Task: estimate the HSE06 (partly with r²SCAN force constants) + T-matrix and Boltzmann transport result for the Al_Si defect in zinc-blende Ge₀.₅Si₀.₅ (F-43m, no. 216) (ordered cell, defect charge -1, defect density 1e20 cm⁻³, scattering by free carriers not included) (remark: the same calculation in r2SCAN missed its lab check on dopants that give free carriers; the change in the bonds probably reaches beyond the atoms calculated; the real, disordered material conducts heat much less well).
Answer: decrease in the lattice contribution to the thermal conductivity at 300 K 25 % and 1/κ_defective − 1/κ_pristine at 300 K 2.5 m K/kW

Q: What does HSE06 (partly with r²SCAN force constants) + T-matrix and Boltzmann transport give for the Naᵢ defect in cubic diamond (carbon) (charge state +1, free-carrier scattering neglected, defect concentration 1 × 10²⁰ cm⁻³) (remark: the same calculation in r2SCAN missed its lab check on dopants that give free carriers; from a small supercell, whose images affect the defect strongly)?
A: The decrease in the lattice contribution to the thermal conductivity at 300 K is 74 % and the 1/κ_defective − 1/κ_pristine at 300 K is 1.1 m K/kW.